Relaxed structures from a DFT study of interstitial Be at the threading edge (a-type) dislocation in GaN (P63mc)

They can include metastable forms and reference structures, such as a clean host or a free molecule. Learned potentials proposed many of the starting structures, and made any amorphous part.

The defect in the dipole's cell (BeGa340N340, charge -2), relaxed in r2SCAN:
681
Lattice="27.1054 0 -0.0001 1.511 27.6512 -0.0001 0 0 10.3674" pbc="T T T"
Ga 20.832 23.364 0.056
N 18.497 21.137 1.809
N 19.525 7.003 1.948
N 22.728 7.025 1.947
N 16.329 7.066 1.95
N 25.948 7.139 1.948
N 2.09 7.356 1.946
N 9.896 7.407 1.949
N 5.212 7.791 1.947
N 6.782 7.801 1.948
N 17.981 9.814 1.938
N 21.077 9.78 1.936
N 14.911 9.946 1.941
N 24.166 9.857 1.935
N 27.209 10.045 1.936
N 11.882 10.134 1.94
N 3.036 10.365 1.918
N 8.945 10.408 1.92
N 5.99 10.64 1.896
N 19.527 12.567 1.923
N 22.573 12.588 1.921
N 16.504 12.7 1.932
N 25.583 12.769 1.928
N 13.509 12.904 1.937
N 1.439 13.053 1.928
N 10.534 13.122 1.933
N 4.441 13.28 1.923
N 7.529 13.301 1.925
N 21.038 15.305 1.891
N 18.042 15.432 1.917
N 24.03 15.472 1.913
N 15.075 15.675 1.931
N 26.986 15.768 1.925
N 12.082 15.867 1.936
N 2.895 15.976 1.929
N 9.058 16.018 1.935
N 5.975 16.055 1.933
N 19.574 18.1 1.88
N 22.488 18.121 1.881
N 16.669 18.433 1.916
N 25.39 18.487 1.911
N 13.663 18.613 1.935
N 1.31 18.685 1.927
N 10.612 18.749 1.939
N 4.398 18.792 1.936
N 7.513 18.813 1.939
N 23.55 21.169 1.918
N 15.418 21.307 1.949
N 26.652 21.344 1.933
N 12.276 21.45 1.947
N 2.723 21.486 1.94
N 9.103 21.539 1.947
N 5.915 21.553 1.944
N 24.628 23.905 1.95
N 28.01 24.094 1.947
N 4.225 24.235 1.95
N 19.519 1.504 1.963
N 16.19 1.573 1.962
N 22.855 1.555 1.959
N 12.811 1.748 1.961
N 26.257 1.729 1.957
N 2.566 1.92 1.959
N 9.417 1.934 1.962
N 5.995 2.098 1.967
N 21.161 4.25 1.955
N 17.885 4.264 1.956
N 24.466 4.326 1.955
N 14.592 4.363 1.958
N 0.729 4.496 1.957
N 11.245 4.534 1.96
N 4.168 4.71 1.966
N 7.819 4.729 1.968
N 13.127 7.204 1.952
N 20.993 23.627 2.036
N 17.43 23.885 1.968
N 14.082 24.076 1.957
N 10.784 24.222 1.954
N 7.508 24.279 1.952
N 19.331 26.433 1.969
N 22.715 26.423 1.966
N 15.912 26.639 1.963
N 26.168 26.64 1.955
N 2.465 26.827 1.954
N 12.533 26.827 1.959
N 5.839 26.981 1.958
N 9.173 26.981 1.96
Ga 19.843 19.951 2.379
Ga 22.17 19.96 2.401
Ga 21.032 17.106 2.549
Ga 16.945 20.276 2.544
Ga 19.071 22.858 2.544
Ga 22.93 22.931 2.536
Ga 17.846 0.632 2.587
Ga 21.189 0.626 2.583
Ga 14.467 0.816 2.59
Ga 24.589 0.815 2.586
Ga 0.893 1.006 2.586
Ga 11.08 1.007 2.59
Ga 4.311 1.18 2.584
Ga 7.679 1.18 2.585
Ga 19.52 3.349 2.587
Ga 16.222 3.416 2.588
Ga 22.824 3.398 2.585
Ga 12.886 3.582 2.589
Ga 26.181 3.561 2.586
Ga 2.481 3.754 2.591
Ga 9.501 3.771 2.592
Ga 5.996 3.972 2.592
Ga 17.913 6.106 2.587
Ga 21.132 6.091 2.586
Ga 14.694 6.205 2.587
Ga 24.366 6.166 2.585
Ga 0.523 6.329 2.585
Ga 11.456 6.372 2.587
Ga 3.815 6.53 2.587
Ga 8.18 6.55 2.589
Ga 19.522 8.844 2.586
Ga 16.409 8.909 2.588
Ga 22.645 8.865 2.585
Ga 13.331 9.048 2.59
Ga 25.75 8.976 2.587
Ga 1.697 9.181 2.59
Ga 10.296 9.239 2.592
Ga 4.611 9.546 2.585
Ga 7.38 9.562 2.586
Ga 21.057 11.616 2.58
Ga 17.984 11.652 2.582
Ga 24.126 11.694 2.581
Ga 14.951 11.794 2.586
Ga 27.149 11.89 2.583
Ga 11.951 11.988 2.587
Ga 3.008 12.187 2.585
Ga 8.977 12.23 2.588
Ga 5.99 12.396 2.587
Ga 19.514 14.394 2.569
Ga 22.57 14.414 2.568
Ga 16.5 14.542 2.578
Ga 25.583 14.606 2.576
Ga 13.526 14.758 2.583
Ga 1.443 14.888 2.581
Ga 10.531 14.957 2.587
Ga 4.452 15.086 2.587
Ga 7.511 15.107 2.589
Ga 18.047 17.266 2.561
Ga 24.021 17.301 2.56
Ga 15.123 17.532 2.575
Ga 26.953 17.611 2.571
Ga 12.108 17.708 2.585
Ga 2.876 17.801 2.582
Ga 9.052 17.844 2.587
Ga 5.96 17.878 2.586
Ga 25.145 20.31 2.577
Ga 13.82 20.448 2.585
Ga 1.165 20.512 2.577
Ga 4.333 20.621 2.582
Ga 7.508 20.643 2.585
Ga 10.674 20.581 2.585
Ga 15.709 23.117 2.58
Ga 26.364 23.158 2.565
Ga 2.594 23.314 2.577
Ga 12.405 23.279 2.583
Ga 5.876 23.386 2.582
Ga 9.137 23.373 2.583
Ga 21.012 25.493 2.592
Ga 17.575 25.697 2.588
Ga 24.488 25.718 2.577
Ga 14.186 25.898 2.587
Ga 27.905 25.916 2.58
Ga 4.18 26.071 2.581
Ga 7.507 26.119 2.583
Ga 10.827 26.059 2.585
N 20.233 19.883 4.421
N 21.821 19.893 4.422
N 24.591 0.85 4.549
N 0.894 1.036 4.549
N 22.826 3.425 4.548
N 26.176 3.584 4.547
N 17.916 6.113 4.541
N 21.127 6.1 4.54
N 14.716 6.207 4.541
N 24.344 6.173 4.538
N 0.444 6.322 4.535
N 11.539 6.36 4.537
N 3.56 6.49 4.516
N 8.441 6.509 4.518
N 19.518 8.836 4.531
N 16.409 8.898 4.532
N 22.641 8.857 4.53
N 13.347 9.033 4.533
N 25.736 8.964 4.528
N 1.66 9.162 4.525
N 10.337 9.215 4.529
N 4.54 9.531 4.497
N 7.455 9.547 4.498
N 17.973 11.631 4.522
N 21.056 11.596 4.52
N 24.136 11.674 4.52
N 14.943 11.775 4.528
N 27.156 11.874 4.524
N 11.946 11.966 4.531
N 3.006 12.181 4.516
N 8.982 12.222 4.52
N 5.992 12.36 4.507
N 19.504 14.359 4.503
N 22.584 14.38 4.502
N 16.494 14.525 4.517
N 25.591 14.594 4.514
N 13.515 14.734 4.528
N 1.451 14.875 4.52
N 10.522 14.943 4.527
N 4.459 15.067 4.52
N 7.503 15.088 4.523
N 21.036 17.033 4.469
N 18.079 17.257 4.494
N 23.996 17.297 4.49
N 15.135 17.509 4.523
N 26.941 17.597 4.515
N 12.108 17.693 4.531
N 2.873 17.79 4.524
N 9.046 17.832 4.531
N 5.957 17.869 4.529
N 17.091 20.246 4.512
N 24.987 20.295 4.524
N 13.868 20.439 4.541
N 28.221 20.508 4.53
N 4.317 20.621 4.535
N 7.505 20.643 4.537
N 10.685 20.577 4.539
N 19.162 22.928 4.534
N 22.894 22.959 4.523
N 15.736 23.126 4.547
N 26.347 23.168 4.528
N 2.587 23.327 4.538
N 12.41 23.289 4.545
N 5.874 23.397 4.541
N 9.136 23.383 4.544
N 24.484 25.758 4.543
N 27.904 25.945 4.543
N 4.182 26.096 4.546
N 7.506 26.138 4.547
N 17.843 0.673 4.558
N 21.196 0.672 4.555
N 14.465 0.845 4.554
N 11.079 1.033 4.554
N 4.316 1.213 4.555
N 7.673 1.212 4.556
N 16.22 3.438 4.55
N 19.52 3.374 4.55
N 12.891 3.599 4.55
N 2.47 3.77 4.554
N 9.514 3.783 4.556
N 5.996 4.033 4.568
N 21.027 25.562 4.577
N 17.585 25.734 4.557
N 14.187 25.922 4.552
N 10.822 26.082 4.55
Ga 4.886 7.708 5.081
Ga 7.112 7.724 5.083
Ga 19.645 18.134 5.146
Ga 22.414 18.146 5.14
Ga 23.233 21.136 5.143
Ga 19.519 1.52 5.18
Ga 16.193 1.588 5.181
Ga 22.852 1.578 5.178
Ga 26.247 1.749 5.176
Ga 12.822 1.761 5.18
Ga 2.556 1.938 5.176
Ga 9.427 1.947 5.178
Ga 5.996 2.126 5.174
Ga 17.886 4.273 5.178
Ga 21.158 4.261 5.176
Ga 24.457 4.341 5.174
Ga 14.601 4.372 5.176
Ga 0.705 4.506 5.172
Ga 11.269 4.539 5.174
Ga 4.12 4.734 5.178
Ga 7.87 4.751 5.18
Ga 19.524 7.005 5.176
Ga 22.714 7.029 5.174
Ga 16.342 7.066 5.176
Ga 25.902 7.141 5.173
Ga 13.175 7.201 5.174
Ga 1.942 7.348 5.173
Ga 10.048 7.395 5.176
Ga 17.979 9.809 5.176
Ga 21.073 9.777 5.175
Ga 14.918 9.939 5.178
Ga 24.159 9.852 5.176
Ga 27.19 10.041 5.176
Ga 11.902 10.123 5.179
Ga 3.012 10.367 5.173
Ga 8.972 10.407 5.175
Ga 5.992 10.566 5.163
Ga 19.521 12.559 5.171
Ga 22.576 12.58 5.171
Ga 16.501 12.698 5.173
Ga 25.585 12.767 5.171
Ga 13.507 12.891 5.176
Ga 1.444 13.049 5.173
Ga 10.532 13.114 5.178
Ga 4.453 13.255 5.176
Ga 7.518 13.275 5.178
Ga 21.037 15.285 5.167
Ga 18.055 15.441 5.163
Ga 24.016 15.48 5.161
Ga 15.08 15.666 5.172
Ga 26.984 15.762 5.169
Ga 12.082 15.855 5.178
Ga 2.9 15.963 5.175
Ga 5.973 16.044 5.178
Ga 9.05 16.004 5.18
Ga 16.724 18.428 5.173
Ga 25.342 18.474 5.167
Ga 13.693 18.599 5.178
Ga 1.285 18.674 5.172
Ga 10.621 18.738 5.18
Ga 4.388 18.786 5.176
Ga 7.51 18.806 5.179
Ga 18.822 21.105 5.159
Ga 15.552 21.28 5.169
Ga 26.538 21.334 5.158
Ga 12.321 21.444 5.177
Ga 2.681 21.486 5.169
Ga 9.114 21.538 5.177
Ga 5.903 21.555 5.175
Ga 21.021 23.663 5.191
Ga 17.498 23.876 5.174
Ga 24.575 23.905 5.152
Ga 14.12 24.074 5.176
Ga 27.976 24.101 5.166
Ga 4.213 24.246 5.172
Ga 10.797 24.228 5.176
Ga 7.509 24.287 5.175
Ga 19.341 26.456 5.193
Ga 22.713 26.457 5.189
Ga 15.933 26.648 5.184
Ga 26.148 26.656 5.175
Ga 2.452 26.845 5.174
Ga 12.547 26.839 5.179
Ga 5.839 26.999 5.175
Ga 9.174 26.997 5.176
N 22.488 18.149 7.05
N 19.52 1.499 7.146
N 16.194 1.566 7.149
N 22.854 1.553 7.146
N 12.813 1.745 7.145
N 26.257 1.729 7.14
N 2.566 1.919 7.143
N 9.417 1.933 7.145
N 21.161 4.248 7.139
N 17.886 4.262 7.14
N 24.466 4.325 7.139
N 14.593 4.361 7.142
N 0.729 4.496 7.141
N 11.245 4.533 7.144
N 4.168 4.71 7.149
N 19.525 7.002 7.132
N 22.728 7.025 7.131
N 16.33 7.066 7.134
N 25.948 7.139 7.132
N 13.128 7.204 7.135
N 2.09 7.356 7.13
N 9.897 7.407 7.133
N 5.212 7.79 7.13
N 6.782 7.801 7.131
N 17.981 9.815 7.122
N 21.077 9.781 7.12
N 14.911 9.946 7.125
N 24.166 9.858 7.12
N 27.208 10.046 7.119
N 11.882 10.134 7.124
N 3.036 10.366 7.102
N 8.945 10.408 7.104
N 5.99 10.64 7.08
N 19.527 12.57 7.108
N 22.572 12.591 7.107
N 16.504 12.702 7.114
N 25.582 12.77 7.11
N 13.51 12.905 7.121
N 1.439 13.053 7.111
N 10.535 13.123 7.117
N 4.441 13.28 7.107
N 7.529 13.301 7.109
N 21.036 15.313 7.089
N 18.043 15.434 7.093
N 24.027 15.476 7.091
N 15.077 15.677 7.115
N 26.985 15.768 7.108
N 12.083 15.867 7.119
N 2.895 15.976 7.113
N 9.058 16.018 7.118
N 5.975 16.055 7.117
N 19.566 18.135 7.059
N 16.671 18.441 7.109
N 25.39 18.481 7.097
N 13.665 18.612 7.118
N 1.308 18.683 7.111
N 10.614 18.749 7.122
N 4.398 18.792 7.118
N 7.513 18.812 7.122
N 18.548 21.119 7.059
N 23.497 21.137 7.052
N 15.442 21.299 7.111
N 26.64 21.344 7.096
N 12.283 21.449 7.125
N 2.719 21.485 7.117
N 9.105 21.539 7.128
N 5.914 21.552 7.125
N 17.435 23.874 7.127
N 24.644 23.9 7.098
N 14.084 24.072 7.131
N 28.011 24.092 7.122
N 4.226 24.234 7.13
N 10.785 24.221 7.135
N 7.509 24.279 7.134
N 15.916 26.633 7.146
N 26.169 26.638 7.137
N 2.465 26.826 7.136
N 12.534 26.825 7.141
N 5.84 26.981 7.14
N 9.173 26.981 7.142
N 5.996 2.098 7.151
N 7.819 4.728 7.151
N 21.053 23.571 7.165
N 19.34 26.415 7.163
N 22.722 26.417 7.161
Ga 21.031 17.132 7.725
Ga 18.053 17.268 7.75
Ga 24.01 17.307 7.745
Ga 22.153 19.965 7.746
Ga 25.136 20.31 7.73
Ga 26.377 23.156 7.749
Ga 17.852 0.619 7.779
Ga 21.187 0.617 7.779
Ga 14.469 0.811 7.775
Ga 24.59 0.813 7.769
Ga 0.894 1.006 7.769
Ga 11.081 1.006 7.773
Ga 4.311 1.18 7.767
Ga 7.679 1.18 7.768
Ga 19.52 3.344 7.773
Ga 16.224 3.411 7.773
Ga 22.823 3.396 7.771
Ga 12.886 3.58 7.772
Ga 26.181 3.561 7.77
Ga 2.481 3.754 7.774
Ga 9.502 3.77 7.776
Ga 5.996 3.972 7.775
Ga 17.913 6.105 7.771
Ga 21.132 6.09 7.77
Ga 14.695 6.203 7.771
Ga 24.366 6.165 7.769
Ga 0.522 6.329 7.768
Ga 11.456 6.371 7.77
Ga 3.815 6.53 7.77
Ga 8.18 6.55 7.773
Ga 19.522 8.844 7.77
Ga 16.409 8.909 7.772
Ga 22.645 8.865 7.769
Ga 13.331 9.048 7.774
Ga 25.75 8.977 7.771
Ga 1.697 9.181 7.773
Ga 10.297 9.238 7.776
Ga 4.612 9.546 7.769
Ga 7.38 9.562 7.769
Ga 21.056 11.617 7.764
Ga 17.984 11.653 7.767
Ga 24.125 11.695 7.765
Ga 14.951 11.794 7.769
Ga 27.148 11.891 7.766
Ga 11.952 11.988 7.771
Ga 3.008 12.187 7.769
Ga 8.977 12.23 7.771
Ga 5.991 12.396 7.771
Ga 19.511 14.398 7.757
Ga 22.571 14.418 7.756
Ga 16.502 14.544 7.762
Ga 25.58 14.609 7.757
Ga 13.526 14.759 7.768
Ga 1.443 14.887 7.764
Ga 10.532 14.957 7.771
Ga 4.452 15.086 7.77
Ga 7.511 15.107 7.772
Ga 15.123 17.532 7.767
Ga 26.954 17.609 7.76
Ga 12.108 17.709 7.77
Ga 2.876 17.801 7.766
Ga 9.052 17.844 7.771
Ga 5.961 17.878 7.769
Ga 19.856 19.949 7.804
Ga 16.941 20.274 7.796
Ga 13.827 20.449 7.761
Ga 1.161 20.513 7.75
Ga 4.332 20.621 7.761
Ga 7.508 20.643 7.766
Ga 10.677 20.581 7.766
Ga 19.019 22.842 7.844
Ga 23.021 22.897 7.784
Ga 15.701 23.113 7.763
Ga 2.597 23.313 7.756
Ga 12.403 23.279 7.764
Ga 5.877 23.386 7.763
Ga 9.137 23.372 7.765
Ga 21.026 25.432 7.802
Ga 17.575 25.685 7.781
Ga 24.497 25.707 7.765
Ga 14.185 25.896 7.77
Ga 27.908 25.915 7.762
Ga 4.181 26.07 7.763
Ga 7.507 26.119 7.766
Ga 10.827 26.058 7.767
N 17.846 0.641 9.746
N 21.186 0.632 9.746
N 14.46 0.849 9.737
N 24.598 0.861 9.731
N 0.899 1.046 9.732
N 11.075 1.041 9.736
N 4.318 1.218 9.738
N 7.672 1.216 9.739
N 16.224 3.429 9.735
N 19.519 3.36 9.735
N 22.821 3.415 9.733
N 12.891 3.602 9.733
N 26.177 3.588 9.73
N 2.471 3.774 9.737
N 9.513 3.786 9.74
N 17.917 6.109 9.725
N 21.126 6.095 9.724
N 14.718 6.204 9.724
N 24.341 6.17 9.722
N 0.443 6.323 9.718
N 11.539 6.36 9.721
N 3.56 6.491 9.699
N 8.441 6.51 9.701
N 19.519 8.835 9.715
N 16.411 8.897 9.716
N 22.639 8.856 9.713
N 13.346 9.03 9.716
N 25.734 8.963 9.712
N 1.661 9.159 9.708
N 10.337 9.215 9.712
N 4.541 9.529 9.68
N 7.456 9.546 9.682
N 17.976 11.633 9.707
N 21.056 11.599 9.704
N 24.132 11.675 9.704
N 14.939 11.768 9.711
N 27.161 11.865 9.706
N 11.944 11.963 9.714
N 3.01 12.176 9.7
N 8.982 12.22 9.703
N 5.994 12.357 9.69
N 19.504 14.371 9.69
N 22.579 14.393 9.689
N 16.479 14.508 9.7
N 25.608 14.572 9.696
N 13.508 14.729 9.712
N 1.464 14.863 9.702
N 10.519 14.939 9.711
N 4.465 15.062 9.704
N 7.504 15.085 9.706
N 21.027 17.105 9.651
N 18.018 17.217 9.675
N 24.056 17.25 9.672
N 15.102 17.499 9.707
N 26.988 17.572 9.699
N 12.091 17.687 9.714
N 2.897 17.781 9.707
N 9.042 17.828 9.714
N 5.965 17.864 9.711
N 19.503 19.924 9.728
N 22.462 19.881 9.683
N 16.882 20.281 9.732
N 25.292 20.272 9.674
N 13.783 20.439 9.716
N 1.224 20.501 9.703
N 4.353 20.618 9.714
N 7.507 20.641 9.719
N 10.657 20.576 9.719
N 23.286 22.91 9.671
N 15.629 23.144 9.725
N 26.472 23.183 9.715
N 2.63 23.334 9.719
N 12.374 23.296 9.727
N 5.885 23.4 9.724
N 9.128 23.385 9.726
N 17.551 25.728 9.744
N 24.522 25.775 9.728
N 14.168 25.937 9.734
N 27.925 25.962 9.726
N 4.191 26.105 9.729
N 7.507 26.143 9.731
N 10.815 26.089 9.733
N 5.996 4.036 9.751
N 18.853 22.805 9.753
N 21.006 25.416 9.772
Ga 4.886 7.707 10.265
Ga 7.112 7.723 10.268
Ga 5.992 10.565 10.347
Ga 21.032 15.327 10.333
Ga 18.033 15.429 10.349
Ga 24.04 15.459 10.347
Ga 19.558 18.148 10.322
Ga 22.49 18.126 10.328
Ga 16.687 18.451 10.334
Ga 25.398 18.459 10.335
Be 18.381 21.017 10.325
Ga 23.686 21.16 10.317
Ga 26.704 21.353 10.345
Ga 24.71 23.93 10.339
Ga 19.518 1.5 10.363
Ga 16.197 1.574 10.362
Ga 22.845 1.56 10.359
Ga 12.82 1.764 10.363
Ga 26.25 1.755 10.36
Ga 2.559 1.943 10.36
Ga 9.425 1.952 10.362
Ga 5.997 2.129 10.358
Ga 17.888 4.267 10.361
Ga 21.156 4.255 10.36
Ga 24.453 4.336 10.357
Ga 14.603 4.368 10.359
Ga 0.706 4.508 10.355
Ga 11.269 4.54 10.357
Ga 4.121 4.736 10.362
Ga 7.869 4.753 10.364
Ga 19.524 7.003 10.359
Ga 22.712 7.027 10.358
Ga 16.343 7.064 10.359
Ga 25.901 7.138 10.356
Ga 13.176 7.199 10.358
Ga 1.942 7.347 10.357
Ga 10.048 7.395 10.359
Ga 17.98 9.809 10.36
Ga 21.072 9.778 10.358
Ga 14.917 9.935 10.361
Ga 24.157 9.853 10.359
Ga 27.191 10.035 10.36
Ga 11.902 10.121 10.363
Ga 3.013 10.364 10.357
Ga 8.973 10.406 10.359
Ga 19.523 12.567 10.354
Ga 22.572 12.588 10.353
Ga 16.496 12.69 10.357
Ga 25.591 12.755 10.355
Ga 13.505 12.888 10.359
Ga 1.447 13.041 10.357
Ga 10.531 13.112 10.362
Ga 4.455 13.252 10.36
Ga 7.519 13.274 10.361
Ga 15.073 15.663 10.353
Ga 26.998 15.747 10.351
Ga 12.078 15.852 10.361
Ga 2.907 15.957 10.358
Ga 5.976 16.042 10.362
Ga 9.049 16.002 10.363
Ga 13.671 18.601 10.358
Ga 1.316 18.671 10.352
Ga 10.612 18.738 10.363
Ga 4.401 18.785 10.359
Ga 7.512 18.806 10.363
Ga 20.975 20.933 10.35
Ga 15.43 21.305 10.36
Ga 2.741 21.494 10.355
Ga 9.103 21.541 10.361
Ga 12.276 21.45 10.361
Ga 5.919 21.558 10.359
Ga 17.396 23.849 10.357
Ga 14.069 24.093 10.362
Ga 28.039 24.124 10.353
Ga 10.78 24.237 10.361
Ga 4.235 24.256 10.357
Ga 7.51 24.293 10.36
Ga 19.34 26.396 10.36
Ga 22.697 26.38 10.359
Ga 15.922 26.652 10.365
Ga 26.165 26.673 10.358
Ga 12.537 26.85 10.363
Ga 2.464 26.858 10.358
Ga 5.843 27.006 10.358
Ga 9.171 27.003 10.36
